Q: What does optB86b-vdW give for the AbbA CbbC-stacked GaSe-type Ga<sub>2</sub>SSe bilayer, upper layer S-Ga-Ga-Se and lower layer Se-Ga-Ga-S from the bottom (site order: bottom to top, uppercase = anion) (remark: not checked against measurements; sensitive to the choice of valence shells)?
A: The E<sub>rel</sub> vs. AbbA BaaB stacking is -3.75 meV per unit cell and the vertical distance between the nearest atomic planes of adjacent layers is 3.052 Å.